compound & space group & system & functional & result \\
\hline
Ni4FeS4 & I-42m, tetragonal & (111) surface & DFT-r2SCAN & surface energy γ 0.62 J m-2 \\
VW3 & Fm-3m & - & DFT-r2SCAN & compression modulus 292 GPa \\